## In2TeSe (P1), neutral Te vacancy (site 2 of 4), 32-atom cell
PBE+D3(BJ) results
average displacement of first-nearest-neighbor atoms away from the defect site: 0.013 Å
max. displacement of host atoms: 0.950 Å

## LaCeO3 (P3m1), neutral La vacancy, 30-atom cell
PBEsol results
average displacement of first-nearest-neighbor atoms away from the defect site: 0.358 Å
max. displacement of host atoms: 0.782 Å